Computed values

## gaseous ZrH(iPr)3, name: hydridotriisopropylzirconium
ωB97X-D3(BJ) results
largest C-Zr-H angle: 115 degrees